| formula | symmetry | case | functional | theoretical smallest direct gap [eV] |
|---|---|---|---|---|
| TiZrSrBaO6 | Pmm2, #25 | ε_biax = +4.5% in the (001) plane, all other strains zero | HSEsol | 4.055 |
| TaInK4Cl12 | R-3m, #166 | - | rSCAN | 2.032 |
| ZnCd3Se4 | Cm, #8 | - | GLLB-SC | 1.612 |
| WSSe | - | sheet | DFT (PBEsol) | 1.708 |
| LaCuK2Cl6 | Fm-3m, #225 | - | HSE06+D3(BJ) | 4.238 |
| CaMgAsI | Pmm2 | +1% biaxial strain in the (001) plane | AM05 | 1.393 |
| GeBi2Se4 | - | 2D sheet | HSE06 hybrid DFT | 0.761 |
| YSi2NbO8 | I-4m2, #119 | - | HSEsol | 4.310 |